First-principles data

InGaZnO$_{4}$ in the amorphous state, O atom (bonded to 1 Ga and 2 Zn; 2.68 Å from the defect) at an O vacancy holding one H (charge -1; as H on metal; the missing O was bonded to 1 Ga and 2 Zn; nearest metals Zn at 1.9 Å, Ga at 2.0 Å, Zn at 2.1 Å, Ga at 2.6 Å and Zn at 2.9 Å); LAK on r2SCAN geometries (remark: such values missed their lab check; a learned potential made the glass; metals trap two of the electrons, and in HSE06 such forms are almost never as stable as charge +1; includes a lasting rearrangement of the glass); C_Q(¹⁷O) 4.65 MHz
F/Si(100)-(2×1) (1 ML, one F per dimer atom), Cl atom (in AlCl2; bonded to Al; Cl-Al 2.07 Å) of reacted AlCl3 (split into AlCl2F (with F from the slab, on F) and Cl (on Si)), coverage 0.85 per nm²; r2SCAN+rVV10 (remark: other products may be lower); z − z(top heavy atom of the adsorbate-free surface) 2.5 Å
pseudomorphic Mo film on the bare TiC(100) surface; r2SCAN+rVV10 (remark: this method missed its lab check on wetting); formation energy per atom of monolayer 1 relative to the unstrained bulk metal (negative = wetting) 1.35 eV; ΔE$_{f}$ (ML 2) per atom vs. unstrained bulk metal -0.13 eV; ΔE$_{f}$ (ML 3) per atom vs. unstrained bulk metal 0.35 eV; change in surface energy on adding the first monolayer, relative to the bulk metal 2.31 J/m²; per-atom atomization energy of the first adsorbed monolayer, to free atoms and the bare substrate 4.64 eV
gas-phase reaction Be(NEt2)2 → Be(NHEt)(NEt2) + C2H4; transition-state theory on r2SCAN-D4//PBE0-D3(BJ) (remark: not checked against measurements); log10 of the high-pressure-limit unimolecular rate constant k∞ in s⁻¹ at 200 °C -17.5; log10 of the high-pressure-limit unimolecular rate constant k∞ in s⁻¹ at 300 °C -12.0; log10 of the high-pressure-limit unimolecular rate constant k∞ in s⁻¹ at 400 °C -8.2
homogeneous gas reaction in which BCl$_{3}$ and Si$_{2}$H$_{6}$ swap ligands to yield BHCl$_{2}$ and SiH$_{3}$SiH$_{2}$Cl; r2SCAN-D4//ωB97X-D3(BJ) (remark: not checked against measurements); enthalpy of the singlet transition state relative to the separated reactants at 298 K 91.3 kJ mol⁻¹
amorphous HfO$_{2}$ with 6.7 OH per 100 Å² of surface, full inhibitor layer of CF3COOH (bound by CF3COOH + OH* → C2O2F3* + H2O), 1.19 nm² cell, 4.2 molecules per nm²; HSE06-D3(BJ)//r2SCAN+rVV10 (remark: r2SCAN+rVV10 missed its lab check on layers' densities and losses; one patch of a glass that a learned potential made); mean energy of reaction per molecule -0.59 eV; re-adsorption reaction energy of the least strongly bound molecule 0.00 eV
bare Cu(111) slab, reaction PhPO3H2 → C6H6O3P* + H* (by O-H scission; PhPO3H2 = phenylphosphonic acid), 0.88 nm² cell; rev-vdW-DF2//r2SCAN+rVV10 (remark: r2SCAN+rVV10 missed its lab check on barriers); E$_{TS}$ − E$_{IS}$, with the adsorbed state as initial state (IS) 0.57 eV; E$_{TS}$ − E(separated reactants) -0.49 eV
orthorhombic (Pca2_1) Hf$_{0.5}$Zr$_{0.5}$O$_{2}$(001) ferroelectric capacitor with Zr-terminated ZrN(111) electrodes at zero bias, 8 cation planes thick, ordered alloy, rock-salt ZrN strained to fit the film, abrupt single-domain model, polarization counted from cubic fluorite; PBEsol on r2SCAN+rVV10 geometries (remark: the same calculation in r2SCAN+rVV10 missed its lab check; the electrode is strained by up to 6.7%; a band edge is near the Fermi level in r2SCAN+rVV10, so carriers may spill into the film; includes any change in the interface's bonding); ferroelectric modulation of the electron barrier height (polarisation away from minus towards the electrode) 0.54 eV
decomposition of surface-bound Ru(CH$_{3}$C(CH)C(CH$_{2}$)CH$_{3}$) to adsorbed Ru and adsorbed CH$_{3}$C(CH)C(CH$_{2}$)CH$_{3}$ on ruthenium (0001); RPBE//rev-vdW-DF2 (remark: this method puts whole depositions too far uphill); reaction energy for separately adsorbed reactants and products -0.15 eV
the gas-phase ion-pair formation e⁻ + InHF → InH⁺ + F⁻ + e⁻; PBE0-D3(BJ)//ωB97X-D3(BJ) (remark: not checked against measurements); thermodynamic threshold (T = 0 K) 8.26 eV
gas-phase dissociative ionization e⁻ + Al(CH2tBu)Cl2 → Al(CH2tBu)Cl⁺ + Cl + 2 e⁻; B2GP-PLYP-D3(BJ)//ωB97X-D3(BJ) (remark: not checked against measurements); thermodynamic threshold (T = 0 K) 11.43 eV
Ta2N (P-31m), Cu on Ta's site; r²SCAN (remark: not checked against measurements); defect formation energy of dissolved Cu, chemical potentials fixed by bulk Cu and bulk Ta 2.52 eV